Crystal  Space group  Method  Remark  Heat of formation [eV per atom]
rhombohedral Tl<sub>3</sub>SbSe<sub>3</sub>  R3m, No. 160  PET-OMAD-S (machine-learned potential)  -  -0.30
tetragonal In<sub>2</sub>ZnLaMg  I4mm, No. 107  r2SCAN+rVV10  -  -0.43
tetragonal CuAuY<sub>2</sub>  P4/mmm, No. 123  N12  -  -0.45
monoclinic Sr<sub>2</sub>N<sub>2</sub>H  C2/c, No. 15  PBEsol  -  -0.64
monoclinic SrGeTa<sub>2</sub>O<sub>8</sub>  C2/m, No. 12  PBEsol  -  -2.56
tetragonal Cr<sub>2</sub>La<sub>2</sub>O<sub>3</sub>S<sub>2</sub>  I4/mmm, No. 139  r2SCAN  not the ground state  -2.48
trigonal Mo<sub>2</sub>W<sub>2</sub>SSe<sub>7</sub>  P3m1, No. 156  rMS-RPBEl  doubtful: it includes the strain energy of another functional's geometry  -0.53
orthorhombic ordered AlAs<sub>0.8</sub>Sb<sub>0.2</sub>  Imm2, No. 44  LDA  -  -0.38
trigonal Cu<sub>3</sub>PtHg<sub>2</sub>  P-3m1, No. 164  r2SCAN  -  0.05
LaAgGaIn  F-43m  r2SCAN  -  -0.43
cubic Pt<sub>3</sub>Ru  Pm-3m, No. 221  LDA  -  0.07
tetragonal W<sub>5</sub>MnSi<sub>2</sub>  P-4m2, No. 115  MACE-MPA-0 (machine-learned potential)  -  -0.07
BaPtCd3  I4mm  LDA  -  -0.39
Sn2W2S3Se5  Pm  rVV10  -  -0.39
Cd2Mg4S3Se3  P3m1  r2SCAN  -  -1.30
orthorhombic BaRa<sub>3</sub>O<sub>4</sub>  Cmmm, No. 65  r2SCAN  -  -2.58
Ba3S2Se  P-3m1  r2SCAN  -  -2.41
Ti5Rh  P4/mmm  HSE06  doubtful: it includes the strain energy of another functional's geometry  -0.31
rhombohedral InV<sub>2</sub>N  R-3m, No. 166  HSE06  -  -0.61
CuPt-ordered Ga<sub>0.5</sub>Al<sub>0.5</sub>As  R3m, No. 160  WC  doubtful: it includes the strain energy of another functional's geometry  -0.40
cubic KRbCsSb  F-43m, No. 216  PBEsol+D3  -  -0.43
hexagonal NiScGe  P6<sub>3</sub>mc, No. 186  PET-OMat-S (machine-learned potential)  -  -0.77
ZrSe3  P21/m  HSE06+D3(BJ)  -  -1.27
tetragonal Zn<sub>4</sub>PdPt<sub>2</sub>  I4/mmm, No. 139  PET-OMAD-S (machine-learned potential)  -  -0.49